First-principles data

Crystal	Space group	Theory	Result
Co2 Zn3 Zr2	C2/m	r2SCAN	mean Bader charge on zirconium atoms 1.45 e; mean Bader charge on cobalt atoms -0.98 e; mean Bader charge on zinc atoms -0.32 e
As2 Ba2 Sr1	P2<sub>1</sub>/c	r2SCAN+rVV10	conduction-band effective mass 1.10 m_0
C<sub>8</sub>H<sub>16</sub>Au<sub>2</sub>N<sub>8</sub>Ni	C2/m	r2SCAN+rVV10	46 component of the elastic stiffness tensor in Voigt notation -1.1 GPa
Ge2 La3 Pd7	I4/mmm	r2SCAN	formation enthalpy -0.80 eV atom⁻¹